Within B2GP-PLYP-D3(BJ)//ωB97X-D3(BJ), dissociative electron attachment to gas-phase RuHCl3 yielding Cl⁻ and RuHCl2 (remark: not checked against measurements; a ground state's spin is unsure) is found to have a thermochemical reaction threshold ΔE(0 K) of -0.90 eV.
electron-attachment-induced dissociation of gaseous BiBr into Bi⁻ and a neutral bromine atom was studied in r²SCAN-D4//ωB97X-D3(BJ) (remark: not checked against measurements), where its thermochemical reaction threshold ΔE(0 K) equals 1.63 eV.
Within ωB97M-V//ωB97X-D3(BJ), the gas-phase dissociative electron attachment e⁻ + AlCl(NHMe) → AlCl⁻ + NHMe (remark: not checked against measurements) is found to have a thermochemical reaction threshold ΔE(0 K) of 1.96 eV.
the gas-phase dissociative ionization e⁻ + PH2(OEt) → PH(OEt)⁺ + H + 2 e⁻ was studied in ωB97M-V//ωB97X-D3(BJ) (remark: not checked against measurements), where its thermochemical reaction threshold ΔE(0 K) equals 10.91 eV.
the gas-phase ion-pair formation e⁻ + TiF(OH)2 → TiF(OH)⁺ + OH⁻ + e⁻ was studied in B2GP-PLYP-D3(BJ)//ωB97X-D3(BJ) (remark: not checked against measurements), where its thermochemical reaction threshold ΔE(0 K) equals 10.70 eV.
N⁺ fragment ion production via e⁻ + C2N2 → NCC + N⁺ + 2e⁻ in the gas phase (parent molecule: cyanogen) was studied in PBE0-D3(BJ)//ωB97X-D3(BJ), where its thermochemical reaction threshold ΔE(0 K) equals 23.31 eV.
the gas-phase ion-pair formation e⁻ + AsCl2(OEt) → AsCl2⁻ + OEt⁺ (rearranged) + e⁻ was studied in CCSD(T)//ωB97X-D3(BJ) (remark: not checked against measurements; a ground state's spin is unsure), where its thermochemical reaction threshold ΔE(0 K) equals 7.81 eV.
the gas-phase dissociative electron attachment e⁻ + Si(nPr)F2 → SiF2 + nPr⁻ was studied in CCSD(T)//ωB97X-D3(BJ) (remark: not checked against measurements), where its thermochemical reaction threshold ΔE(0 K) equals 1.63 eV.
the gas-phase dissociative ionization e⁻ + Rh(MeCp)(C2H4)2 → Rh(C2H4)2 + MeCp⁺ + 2 e⁻ was studied in r²SCAN-D4//ωB97X-D3(BJ) (remark: not checked against measurements; a ground state's spin is unsure), where its thermochemical reaction threshold ΔE(0 K) equals 11.25 eV.
Within B2GP-PLYP-D3(BJ)//ωB97X-D3(BJ), electron-impact ion-pair formation from gas-phase SnF2Cl2 giving SnF2Cl⁺ and Cl⁻ (remark: not checked against measurements) is found to have a thermochemical reaction threshold ΔE(0 K) of 9.54 eV.
Within r²SCAN-D4//ωB97X-D3(BJ), the gas-phase dissociative ionization e⁻ + GaHF → GaH + F⁺ + 2 e⁻ (remark: not checked against measurements) is found to have a thermochemical reaction threshold ΔE(0 K) of 21.78 eV.
Within PBE0-D3(BJ)//ωB97X-D3(BJ), the gas-phase dissociative ionization e⁻ + TiCp(OMe)2 → TiCp(OMe)⁺ + OCH3 + 2 e⁻ (remark: not checked against measurements) is found to have a thermochemical reaction threshold ΔE(0 K) of 10.18 eV.
the gas-phase dissociative ionization e⁻ + CoMe(CO)4 → CoMe(CO)3 + CO⁺ + 2 e⁻ was studied in r²SCAN-D4//ωB97X-D3(BJ) (remark: not checked against measurements; a ground state's spin is unsure), where its thermochemical reaction threshold ΔE(0 K) equals 15.37 eV.
the fragmentation of gaseous RhH(PF3) into RhH and PF3⁻ upon electron capture was studied in ωB97M-V//ωB97X-D3(BJ) (remark: not checked against measurements; unsure, as CCSD(T) disagrees), where its thermochemical reaction threshold ΔE(0 K) equals 2.27 eV.
e + AlH2I → H + AlHI+ + 2e (dissociative ionization, gas phase) was studied in PBE0-D3(BJ)//ωB97X-D3(BJ) (remark: not checked against measurements), where its thermochemical reaction threshold ΔE(0 K) equals 10.50 eV.
e + WO2Br → O + WOBr+ + 2e (dissociative ionization, gas phase) was studied in CCSD(T)//ωB97X-D3(BJ) (remark: not checked against measurements; some of this molecule's thresholds have a large triples correction), where its thermochemical reaction threshold ΔE(0 K) equals 15.51 eV.